Calculated properties

An O atom (bonded to 4 In; 2.86 Å from the defect) at an O vacancy (charge 0; the missing O was bonded to 3 In and 1 Ga; nearest metals In at 1.7 Å, Ga at 1.8 Å, In at 2.2 Å, In at 2.6 Å and Ga at 3.0 Å) in amorphous In-Ga oxide (In:Ga = 1:1) was studied in DFT (r2SCAN) (remark: such values missed their lab check; a learned potential made the glass), where its quadrupole coupling C_Q of ¹⁷O equals -3.16 MHz and its field-gradient asymmetry η equals 0.21.
An O atom (bonded to 3 Ga; 2.59 Å from the defect) at an O vacancy holding one H (charge -1; as H on metal; the missing O was bonded to 2 Ga and 1 Zn; nearest metals Ga at 1.4 Å, Ga at 1.8 Å, Zn at 2.8 Å, Ga at 3.2 Å and Ga at 3.3 Å) in amorphous Ga-Zn mixed oxide with a molar Ga-to-Zn ratio of 5:1 was studied in DFT (r2SCAN) (remark: such values missed their lab check; a learned potential made the glass; metals trap two of the electrons; the sign means little, as η is near 1), where its quadrupole coupling C_Q of ¹⁷O equals 5.09 MHz and its field-gradient asymmetry η equals 0.92.
An O atom (bonded to 2 Ga and 1 Zn; 2.39 Å from the defect) at interstitial H (charge +1; as a hydroxyl; nearest metals In at 2.7 Å, In at 2.8 Å, Zn at 2.8 Å, Zn at 2.8 Å and Ga at 3.1 Å) in amorphous mixed oxide of indium, gallium and zinc in the atomic proportions 2:1:3 was studied in HSE06 on r2SCAN geometries (remark: such values missed their lab check; a learned potential made the glass; includes a lasting rearrangement of the glass), where its quadrupole coupling C_Q of ¹⁷O equals 5.94 MHz.
An O atom (bonded to 2 In and 2 Zn; 2.53 Å from the defect) at an O vacancy (charge +2; the missing O was bonded to 1 In and 3 Zn; nearest metals Zn at 1.8 Å, In at 2.5 Å, Zn at 2.5 Å, Zn at 2.6 Å and In at 3.3 Å) in amorphous In-Zn oxide (In:Zn = 1:2) was studied in DFT (r2SCAN) (remark: such values missed their lab check; a learned potential made the glass; includes a lasting rearrangement of the glass), where its quadrupole coupling C_Q of ¹⁷O equals 3.44 MHz and its field-gradient asymmetry η equals 0.70.
Within LAK on r2SCAN geometries, an O atom (bonded to 2 In and 1 Ga at 1.89 to 2.19 Å) in amorphous In-Ga-Zn oxide (In:Ga:Zn = 2:3:1) (defect-free, quenched sample 6) (remark: such values missed their lab check; a learned potential made the glass) is found to have a quadrupole coupling C_Q of ¹⁷O of -3.53 MHz.
An O atom (bonded to 3 Ga; 2.46 Å from the defect) at interstitial H (charge -1; as H on metal; nearest metals Ga at 1.6 Å, Ga at 1.9 Å, Ga at 2.9 Å, Ga at 3.0 Å and Ga at 3.4 Å) in amorphous Ga2O3 was studied in LAK on r2SCAN geometries (remark: such values missed their lab check; a learned potential made the glass; usually not the lowest form at this charge; includes a lasting rearrangement of the glass), where its quadrupole coupling C_Q of ¹⁷O equals 5.21 MHz.
Within HSE06 on r2SCAN geometries, an O atom (bonded to 2 In and 1 Zn; to 3 In and 1 Zn without the defect; 2.91 Å from the defect) at an O vacancy holding two H (charge +2; as one H on metal and a hydroxyl; the missing O was bonded to 1 In and 3 Zn; nearest metals In at 1.9 Å, Zn at 2.2 Å, Zn at 2.2 Å, Zn at 2.3 Å and In at 3.3 Å) in amorphous In-Zn mixed oxide with a molar In-to-Zn ratio of 1:3 (remark: such values missed their lab check; a learned potential made the glass) is found to have a quadrupole coupling C_Q of ¹⁷O of -2.57 MHz.
An O atom (bonded to 1 Ga and 3 Zn at 1.85 to 2.38 Å) in amorphous Ga-Zn mixed oxide with a molar Ga-to-Zn ratio of 1:1 (pristine structure from quench run 8) was studied in LAK on r2SCAN geometries (remark: such values missed their lab check; a learned potential made the glass; the sign means little, as η is near 1), where its quadrupole coupling C_Q of ¹⁷O equals 2.22 MHz.
Within LAK on r2SCAN geometries, an O atom (bonded to 3 In; to 3 In and 1 Zn without the defect; 3.74 Å from the defect) at interstitial H (charge -1; as H on metal; nearest metals Zn at 1.6 Å, Zn at 1.7 Å, In at 2.9 Å, In at 3.3 Å and Zn at 3.6 Å) in amorphous In-Zn mixed oxide with a molar In-to-Zn ratio of 2:1 (remark: such values missed their lab check; a learned potential made the glass; usually not the lowest form at this charge; includes a lasting rearrangement of the glass) is found to have a quadrupole coupling C_Q of ¹⁷O of 4.92 MHz.
Within LAK on r2SCAN geometries, an O atom (bonded to 1 Ga and 3 Zn; 2.81 Å from the defect) at an O vacancy (charge +2; the missing O was bonded to 4 Zn; nearest metals Zn at 1.9 Å, Zn at 2.0 Å, Zn at 2.3 Å, Zn at 2.4 Å and Ga at 2.9 Å) in amorphous Ga-Zn mixed oxide with a molar Ga-to-Zn ratio of 1:5 (remark: such values missed their lab check; a learned potential made the glass) is found to have a quadrupole coupling C_Q of ¹⁷O of -1.91 MHz.
Within LAK on r2SCAN geometries, an O atom (bonded to 2 Ga and 1 Zn; 3.53 Å from the defect) at an O vacancy holding two H (charge +2; as one H on metal and a hydroxyl; the missing O was bonded to 3 Ga and 1 Zn; nearest metals Ga at 1.8 Å, Ga at 2.0 Å, Ga at 2.4 Å, Zn at 2.7 Å and Ga at 3.5 Å) in amorphous mixed oxide of indium, gallium and zinc in the atomic proportions 1:4:1 (remark: such values missed their lab check; a learned potential made the glass) is found to have a quadrupole coupling C_Q of ¹⁷O of 6.01 MHz.
Within DFT (r2SCAN), an O atom (bonded to 2 Ga and 1 Zn; 3.33 Å from the defect) at an O vacancy holding one H (charge -1; as H on metal; the missing O was bonded to 4 Zn; nearest metals Zn at 1.8 Å, Zn at 1.8 Å, Zn at 2.0 Å, Zn at 2.2 Å and Ga at 3.1 Å) in amorphous Ga-Zn mixed oxide with a molar Ga-to-Zn ratio of 1:2 (remark: such values missed their lab check; a learned potential made the glass; it may ionize in a larger cell; metals trap two of the electrons, and in HSE06 such forms are almost never as stable as charge +1) is found to have a quadrupole coupling C_Q of ¹⁷O of 5.10 MHz and a field-gradient asymmetry η of 0.62.
Within DFT (r2SCAN), an O atom (bonded to 1 In, 1 Ga and 1 Zn; 3.61 Å from the defect) at an O vacancy (charge 0; the missing O was bonded to 3 In; nearest metals In at 1.9 Å, In at 1.9 Å, In at 2.3 Å, Zn at 3.5 Å and Zn at 3.5 Å) in amorphous In-Ga-Zn oxide (In:Ga:Zn = 3:1:2) (remark: such values missed their lab check; a learned potential made the glass) is found to have a quadrupole coupling C_Q of ¹⁷O of 5.23 MHz and a field-gradient asymmetry η of 0.86.
Within LAK on r2SCAN geometries, an O atom (bonded to 1 In and 3 Zn; 2.93 Å from the defect) at an O vacancy (charge 0; the missing O was bonded to 1 In, 1 Ga and 1 Zn; nearest metals Zn at 2.1 Å, In at 2.3 Å, Ga at 2.5 Å, Ga at 2.6 Å and Zn at 3.2 Å) in amorphous In-Ga-Zn oxide (In:Ga:Zn = 3:2:1) (remark: such values missed their lab check; a learned potential made the glass) is found to have a quadrupole coupling C_Q of ¹⁷O of 2.60 MHz.
Within DFT (r2SCAN), an O atom (bonded to 4 In; 2.55 Å from the defect) at an O vacancy holding two H (charge 0; as two H on metals; the missing O was bonded to 2 In and 1 Zn; nearest metals Zn at 1.9 Å, In at 2.2 Å, In at 2.4 Å, Zn at 3.2 Å and In at 3.4 Å) in amorphous In-Zn mixed oxide with a molar In-to-Zn ratio of 5:1 (remark: such values missed their lab check; a learned potential made the glass; the structure isn't a minimum in HSE06) is found to have a quadrupole coupling C_Q of ¹⁷O of -3.45 MHz and a field-gradient asymmetry η of 0.82.
An O atom (bonded to 1 In, 1 Ga and 1 Zn; 2.56 Å from the defect) at an O vacancy with one H 3.1 Å away (charge -1; as H on metal; the missing O was bonded to 1 In, 2 Ga and 1 Zn; the metals nearest to the vacant site are Zn at 1.6 Å, In at 2.0 Å, Ga at 2.3 Å, In at 3.2 Å and Ga at 3.4 Å) in low-density non-crystalline InGaZnO4 (mass density 5.24 g/cm³) was studied in HSE06 on r2SCAN geometries (remark: such values missed their lab check; a learned potential made the glass; it may ionize in a larger cell; metals trap two of the electrons, and in HSE06 such forms are almost never as stable as charge +1; the sign means little, as η is near 1), where its quadrupole coupling C_Q of ¹⁷O equals -5.28 MHz.
Within LAK on r2SCAN geometries, an O atom (bonded to 3 Ga; 3.01 Å from the defect) at interstitial H (charge +1; as a hydroxyl; nearest metals Ga at 2.2 Å, Ga at 2.5 Å, In at 2.6 Å, Ga at 2.8 Å and Ga at 3.0 Å) in amorphous In-Ga mixed oxide with a molar In-to-Ga ratio of 1:5 (remark: such values missed their lab check; a learned potential made the glass) is found to have a quadrupole coupling C_Q of ¹⁷O of 4.03 MHz.
An O atom (bonded to 1 In, 1 Ga and 2 Zn; 3.34 Å from the defect) at an O vacancy (charge +2; the missing O was bonded to 2 In and 1 Ga; nearest metals Ga at 2.0 Å, In at 2.2 Å, In at 2.5 Å, Ga at 3.3 Å and Zn at 3.6 Å) in amorphous In-Ga-Zn oxide (In:Ga:Zn = 2:1:2) was studied in HSE06 on r2SCAN geometries (remark: such values missed their lab check; a learned potential made the glass; includes a lasting rearrangement of the glass), where its quadrupole coupling C_Q of ¹⁷O equals 2.62 MHz.
Within LAK on r2SCAN geometries, an O atom (bonded to 4 In; 2.85 Å from the defect) at an O vacancy holding one H (charge +1; as H on metal; the missing O was bonded to 3 In and 1 Ga; nearest metals In at 2.0 Å, In at 2.4 Å, Ga at 2.5 Å, In at 2.6 Å and In at 2.8 Å) in amorphous In-Ga mixed oxide with a molar In-to-Ga ratio of 3:1 (remark: such values missed their lab check; a learned potential made the glass; includes a lasting rearrangement of the glass) is found to have a quadrupole coupling C_Q of ¹⁷O of 3.39 MHz.
An O atom (bonded to 1 In, 1 Ga and 2 Zn; 3.23 Å from the defect) at interstitial H (charge +1; as a hydroxyl; nearest metals Zn at 2.4 Å, Zn at 2.6 Å, Zn at 2.8 Å, Ga at 2.9 Å and In at 3.0 Å) in amorphous In-Ga-Zn oxide (In:Ga:Zn = 1:1:2) was studied in LAK on r2SCAN geometries (remark: such values missed their lab check; a learned potential made the glass; includes a lasting rearrangement of the glass), where its quadrupole coupling C_Q of ¹⁷O equals 3.81 MHz.
An O atom (bonded to 1 In and 2 Ga; 3.77 Å from the defect) at interstitial H (charge +1; as a hydroxyl; nearest metals Ga at 2.3 Å, Ga at 2.7 Å, In at 2.7 Å, Ga at 2.8 Å and Ga at 2.9 Å) in amorphous In-Ga mixed oxide with a molar In-to-Ga ratio of 1:2 was studied in LAK on r2SCAN geometries (remark: such values missed their lab check; a learned potential made the glass; includes a lasting rearrangement of the glass), where its quadrupole coupling C_Q of ¹⁷O equals 5.68 MHz.
Within HSE06 on r2SCAN geometries, an O atom (bonded to 3 In and 1 Zn; 2.49 Å from the defect) at interstitial H (charge -1; as a hydroxyl; nearest metals In at 2.5 Å, In at 2.7 Å, In at 2.8 Å, In at 2.8 Å and In at 3.1 Å) in amorphous In-Zn oxide (In:Zn = 1:1) (remark: such values missed their lab check; a learned potential made the glass; it may ionize in a larger cell; metals trap two of the electrons, and in HSE06 such forms are almost never as stable as charge +1) is found to have a quadrupole coupling C_Q of ¹⁷O of -1.96 MHz.
Within DFT (r2SCAN), an O atom (bonded to 3 Zn; 3.39 Å from the defect) at an O vacancy holding one H (charge +1; as H on metal; the missing O was bonded to 2 Ga and 1 Zn; nearest metals Ga at 1.8 Å, Ga at 1.8 Å, Zn at 2.6 Å, Zn at 3.2 Å and Ga at 3.4 Å) in amorphous mixed oxide of indium, gallium and zinc in the atomic proportions 1:3:6 (remark: such values missed their lab check; a learned potential made the glass) is found to have a quadrupole coupling C_Q of ¹⁷O of 4.11 MHz and a field-gradient asymmetry η of 0.41.
Within r2SCAN with semicore states, an O atom (bonded to 4 In at 2.18 to 2.20 Å) in amorphous In2O3 (defect-free, quenched sample 6) (remark: such values missed their lab check; a learned potential made the glass) is found to have a quadrupole coupling C_Q of ¹⁷O of 3.46 MHz.
An O atom (bonded to 2 Ga and 1 Zn; 2.58 Å from the defect) at an O vacancy (charge +2; the missing O was bonded to 2 Ga and 1 Zn; nearest metals Zn at 1.8 Å, Ga at 2.1 Å, Ga at 2.6 Å, Zn at 3.0 Å and Ga at 3.3 Å) in amorphous Ga-Zn mixed oxide with a molar Ga-to-Zn ratio of 2:1 was studied in DFT (r2SCAN) (remark: such values missed their lab check; a learned potential made the glass), where its quadrupole coupling C_Q of ¹⁷O equals 6.34 MHz and its field-gradient asymmetry η equals 0.88.
Within LAK on r2SCAN geometries, an O atom (bonded to 2 Ga and 1 Zn at 1.91 to 2.01 Å) in amorphous mixed oxide of indium, gallium and zinc in the atomic proportions 1:3:2 (pristine structure from quench run 8) (remark: such values missed their lab check; a learned potential made the glass) is found to have a quadrupole coupling C_Q of ¹⁷O of 3.37 MHz.
An O atom (bonded to 1 In and 2 Ga; 3.83 Å from the defect) at an O vacancy (charge +2; the missing O was bonded to 3 In; nearest metals In at 1.8 Å, In at 2.1 Å, In at 2.5 Å, In at 3.3 Å and Ga at 3.3 Å) in amorphous In-Ga oxide (In:Ga = 2:1) was studied in DFT (r2SCAN) (remark: such values missed their lab check; a learned potential made the glass; includes a lasting rearrangement of the glass), where its quadrupole coupling C_Q of ¹⁷O equals 3.05 MHz and its field-gradient asymmetry η equals 0.86.
Within DFT (r2SCAN), an O atom (bonded to 1 In and 3 Zn; 2.84 Å from the defect) at an O vacancy with one H 2.2 Å away (charge -1; as H on metal; the missing O was bonded to 1 In, 1 Ga and 2 Zn; the metals nearest to the vacant site are Zn at 1.4 Å, Ga at 1.5 Å, Zn at 2.0 Å, In at 2.4 Å and Zn at 3.4 Å) in amorphous mixed oxide of indium, gallium and zinc in the atomic proportions 4:2:3 (remark: such values missed their lab check; a learned potential made the glass; it may ionize in a larger cell; metals trap two of the electrons, and in HSE06 such forms are almost never as stable as charge +1) is found to have a quadrupole coupling C_Q of ¹⁷O of 2.49 MHz and a field-gradient asymmetry η of 0.63.